First-principles data

We ran r2SCAN on BaVN2 (Cmce) (absolute temperature 600 K) and found that its phonon frequency below which 50% of the heat is carried for a grain size of 100 nm is 85 1/cm and its phonon frequency below which 90% of the heat is carried for a grain size of 100 nm is 382 1/cm.

When Ag6GeO4(SO4) (I41/amd) is calculated with HSE06 + SOC, the intrinsic conductivity normalised by the relaxation time τ at 600 K is 0.0021 ×10¹⁸ per Ω m s and the intrinsic conductivity normalised by the relaxation time τ at 900 K is 0.047 ×10¹⁸ per Ω m s.

We ran r2SCAN+U on Ba2MnSi2O7 (P-421m) (at 300 K) and found that its phonon frequency below which 50% of the heat is carried is 42 1/cm and its phonon frequency below which 90% of the heat is carried is 153 1/cm.

When YCuZnP2 (P3m1) is calculated with r2SCAN, the elastic tensor component C11 is 199 GPa, the elastic tensor component C12 is 51.0 GPa, the elastic tensor component C13 is 51.3 GPa, the elastic tensor component C33 is 187 GPa, the elastic tensor component C44 is 35.0 GPa and the elastic tensor component C14 is 7.8 GPa.

We ran r2SCAN+U on BaCaFe4O7 (Cc) and found that its rms displacement of Fe along the a axis at 298 K is 0.095 angstrom, its r.m.s. amplitude of vibration of iron parallel to the b axis at 298 K is 0.095 angstrom, its root-mean-square displacement of iron along the c axis at 298 K is 0.094 angstrom, its rms displacement of O along the a axis at 298 K is 0.115 angstrom, its r.m.s. amplitude of vibration of oxygen parallel to the b axis at 298 K is 0.114 angstrom and its root-mean-square displacement of oxygen along the c axis at 298 K is 0.129 angstrom.

We ran r2SCAN + SOC on electrons in Ge4SiS6 (Cc) and found that its thermopower S with 1e+18 carriers/cm³ at 900 K is -707 μV/K, its thermopower S with 1e+19 carriers/cm³ at 900 K is -509 μV/K, its thermopower S with 1e+20 carriers/cm³ at 900 K is -312 μV/K and its thermopower S with 1e+21 carriers/cm³ at 900 K is -124 μV/K.

We ran r2SCAN on TbB3O6 (terbium metaborate) (Pbcn) (absolute temperature 300 K) and found that its median group velocity vg of the heat carriers in the most thermally resistive direction is 2.2 km/s and its median relaxation time τ of the heat carriers in the most thermally resistive direction is 8.4 ps.

We ran HSE06 + SOC on electrons in SrAl2O4 (strontium aluminate) (Ama2) and found that its thermopower S with 1e+18 carriers/cm³ at 900 K is -534 μV/K, its thermopower S with 1e+19 carriers/cm³ at 900 K is -337 μV/K and its thermopower S with 1e+20 carriers/cm³ at 900 K is -155 μV/K.